Simulation summary

[r2SCAN+rVV10 on r2SCAN geometries] interstitial Al in amorphous SrTiO3, charge +3, mean over cells (remark: not checked against measurements; a learned potential made the glass; a lower path may be missing): barrier to migrate 10 Å from its lowest site = 2.94 eV
[r2SCAN on r2SCAN+rVV10 geometries] pristine copper (111) substrate, surface Cu atom (bonded to H and 9 Cu, and to B of the adsorbate; 0.1 Å above the adsorbate-free surface's top heavy atom; one of 3 alike) beside intact adsorbed BH3, coverage 1.14 per nm²: Bader charge of Cu (ground state) = 0.08 e, Bader charge of Cu (with the core hole, counting its charge) = 0.59 e
[a collision-limit estimate on ωB97M(2)//PBE0-D3(BJ)] the gas-phase reaction [AlI3]2 → 2 AlI3 (remark: not checked against measurements): log10 of an upper bound on the high-pressure rate constant in s⁻¹ (200 °C) = 7.8, log10 of an upper bound on the high-pressure rate constant in s⁻¹ (300 °C) = 9.8, log10 of an upper bound on the high-pressure rate constant in s⁻¹ (400 °C) = 11.2
[LAK on r2SCAN geometries] amorphous-phase InGaZnO4, In atom (bonded to 5 O; 2.79 Å from the defect) at interstitial H (charge +1; as a hydroxyl; nearest metals Ga at 2.3 Å, In at 2.7 Å, In at 2.8 Å, Ga at 2.8 Å and In at 3.0 Å) (remark: such values missed their lab check, which had only other elements; a learned potential made the glass): quadrupole coupling C_Q of ¹¹⁵In = -134 MHz
[ωB97M-V//ωB97X-D3(BJ)] F⁻ production by DEA to gas-phase HCOF with HCO as the neutral fragment (remark: not checked against measurements): thermochemical threshold energy at 0 K = 1.82 eV
[r2SCAN on HSE06 geometries] wurtzite ZnO (P63mc), F on O's site next to a vacancy of Zn, charge 0, spin 1/2, about C1 symmetry, nucleus: Zn with 4 O at 1.93 to 2.01 Å, 2.01 Å from the atom with the most spin (remark: the isotropic part lacks core polarization): isotropic ⁶⁷Zn hyperfine coupling a = -17.9 MHz, axial ⁶⁷Zn hyperfine coupling b (A∥ = a + 2b) = 2.66 MHz
[transition-state theory on optB88-vdW//r2SCAN+rVV10 (no better than guessing on published processes)] uncovered Ru(0001) compared with hydroxyl-covered monoclinic ZrO2(-111), bridging OH density 4.5 nm⁻², initial uptake of bis(cyclopentadienyl)ruthenium with no inhibitor, precursor at 10 Pa (remark: r2SCAN+rVV10 missed its lab check on sticking probabilities; first steps on ideal surfaces, not a film's selectivity; this approach missed its lab check on selectivity; uptake on Ru(0001) may be too high; uptake on ZrO2 may be too high): log10 of the uptake rate on Ru(0001) over that on ZrO2 (150 °C) = 16.0, log10 of the uptake rate on Ru(0001) over that on ZrO2 (250 °C) = 13.8, log10 of the uptake rate on Ru(0001) over that on ZrO2 (350 °C) = 12.2
[DFT (r2SCAN)] Si (Fd-3m), Si-site Al impurity at the 30-degree Shockley partial dislocation, Burgers vector 1/6⟨112⟩, line along ⟨110⟩, glide plane (111), core structure: glide set, with its core atoms paired along the line, one defect per 15.4 Å of line (remark: this method missed its lab check): binding energy to the dislocation (positive if they attract, Fermi level 0.14 eV above the valence band) = 0.34 eV, binding energy to the dislocation (positive if they attract, Fermi level 0.73 eV above the valence band) = 0.34 eV
[PBE0-D3(BJ)//ωB97X-D3(BJ)] the gas-phase dissociation GaCl(NEt2) → GaCl + NEt2 (remark: not checked against measurements): bond dissociation energy at 0 K = 0.80 eV
[transition-state theory on rev-vdW-DF2//r2SCAN+rVV10] amorphous SiO2 with 4.1×10¹⁴ OH/cm², reaction Mo(CO)6 → Mo(CO)5* + CO at a full inhibitor layer of trimethoxy(propyl)silane (bound by Si(nPr)(OMe)3 + H* → SiC5H13O2* + CH4O; 2.8 per nm²), less one molecule per cell,, 1.45 nm² cell, gas at 10 Pa (remark: not checked against measurements; one patch of a glass that a learned potential made; the slab has a lower form; with estimated vibrations): log10 of the net rate per site in s⁻¹, ignoring competing reactions (150 °C) = -9.8, log10 of the net rate per site in s⁻¹, ignoring competing reactions (250 °C) = -8.1, log10 of the net rate per site in s⁻¹, ignoring competing reactions (350 °C) = -6.9
[ωB97X-D3(BJ)] the gas-phase reaction Si(CH3)3(OCH3) + Si(OH)(NH2)3 → Si(CH3)3(OSi(NH2)3) + CH3OH, second reactant: a molecular model of a silanol on nitride; surface modeled: silicon nitride: Si-O distance (new bond in the first product) = 1.65 Å, Si-O Mayer bond order (new bond in the first product) = 1.10, Hirshfeld charge on the Si at the reaction site in the first product = 0.45 e, H-O distance (new bond in the second product) = 0.96 Å, H-O Mayer bond order (new bond in the second product) = 0.98
[harmonic transition-state theory on rev-vdW-DF2] elementary step AlFI* → AlI* + F* at the Al/Ni-terminated (110) surface of NiAl (remark: this method missed its lab check on barriers): log10 of the forward rate constant in s⁻¹ (200 °C) = 5.1, log10 of the forward rate constant in s⁻¹ (300 °C) = 6.5, log10 of the forward rate constant in s⁻¹ (400 °C) = 7.4, log10 of the backward rate constant in s⁻¹ (300 °C, per site at unit coverages) = 12.4
[DD-PBE0 on HSE06 geometries] 3C-SiC (F-43m), N_i, 3C polytype, charge +2, spin 1/2, about C2v symmetry, nucleus: Si with 4 C at 1.86 to 1.89 Å, 5.3 Å from the atom with the most spin, mean of 4 alike: net spin on the atom (in its Voronoi cell) = 0.006 electrons
[DFT (r2SCAN)] Ga vacancy near the interface of Al2O3 on GaN(0001), 1.6 Å into the GaN from interface 2, the N face, (000-1), of GaN against Al2O3, at a site bonded to 4 N (remark: one site in one model; the defect moves or rebonds away from this site; not converged with the cell's size; the same calculation in HSE06 missed its lab check): effective correlation energy U (charge +3) = 0.60 eV
[DFT (r2SCAN)] monoclinic HfO2 (P21/c), Hg_Hf, net spin 1 μB at charge +1 and 0 μB at charge 0 (remark: this method missed its lab check): transition level above valence band (+1/0) = 0.54 eV, transition level below conduction band (+1/0) = 4.05 eV
[ωB97X-D3(BJ)] transition state of the gas-phase ligand metathesis of SiH2Cl2 with SiH3N(CH3)2 yielding SiHCl2N(CH3)2 and SiH4, singlet path: magnitude of the imaginary frequency = 338 cm-1, Si-Si distance (additional bond between the two reactants) = 2.80 Å, Si-Si Mayer bond order (additional bond between the two reactants) = 0.19, total Hirshfeld charge on the first reactant's atoms = -0.11 e
[HSE06 on r2SCAN geometries] amorphous In-Ga-Zn oxide (In:Ga:Zn = 2:1:2), O atom (bonded to 1 In, 1 Ga and 1 Zn; 3.58 Å from the defect) at interstitial H (charge -1; as H on metal; nearest metals Ga at 1.6 Å, Ga at 2.1 Å, Zn at 2.9 Å, Ga at 3.2 Å and Ga at 3.2 Å) (remark: such values missed their lab check; a learned potential made the glass; usually not the lowest form at this charge): quadrupole coupling C_Q of ¹⁷O = 4.83 MHz
[LAK on r2SCAN geometries] amorphous mixed oxide of indium, gallium and zinc in the atomic proportions 2:1:1, O atom (bonded to 4 In at 2.15 to 2.27 Å), defect-free, quenched sample 7 (remark: such values missed their lab check; a learned potential made the glass): quadrupole coupling C_Q of ¹⁷O = -2.81 MHz
[ωB97M-V//ωB97X-D3(BJ)] gaseous AlMe(SMe), name: (methanethiolato)(methyl)aluminium: change in the cation's energy on relaxing from the neutral's geometry = -0.84 eV, change in the anion's energy on relaxing from the neutral's geometry = -0.38 eV
[rev-vdW-DF2] cyclo[CH(SiI3)CHCHCHCH] adsorbed on Ni/Si-terminated NiSi(111): zero-point energy change on adsorption = 0.02 eV, net Bader charge on the adsorbate = -1.23 e, work function change on adsorption (one adsorbate per 1.16 nm²) = -0.31 eV, highest harmonic wavenumber of the adsorbate = 3116 cm-1
[r2SCAN-D4//ωB97X-D3(BJ)] the gas-phase dissociation Mo(CO)3 → Mo(CO)2 + CO (remark: not checked against measurements; a ground state's spin is unsure): bond dissociation energy at 0 K = 2.80 eV
[RPBE//rev-vdW-DF2] the reaction N2H4* → 2 NH2* on Mo(110): activation barrier from the adsorbed reactant = 0.27 eV, energy of the transition state relative to the gas-phase reactant = -0.64 eV
[RPA@PBEsol//r2SCAN+rVV10] HF bound to hydroxylated monoclinic ZrO2(-111), areal density of bridging OH 4.5/nm², coverage 0.75 per nm², intact (remark: not checked against measurements; at best metastable, as a reacted form is lower in r2SCAN+rVV10): adsorption energy (negative if bound) = -0.71 eV
[harmonic transition-state theory on RPBE//rev-vdW-DF2] Nb(CH3)2* → Nb(CH3)* + CH3* on Si-terminated NbSi2(10-12) (remark: a bond is so stretched that an adsorbate may be little more than its pieces): log10 of the forward rate constant in s⁻¹ (200 °C) = 13.0, log10 of the forward rate constant in s⁻¹ (300 °C) = 13.1, log10 of the forward rate constant in s⁻¹ (400 °C) = 13.1